DFT results

Task: estimate the r²SCAN+rVV10 result for Rb3U3GeSe8 (R-3m).
Answer: mean Bader basin volume (Rb) 29.3 Å³, mean Bader basin volume (U) 21.6 Å³, mean Bader basin volume (Ge) 19.1 Å³ and mean Bader basin volume (Se) 37.5 Å³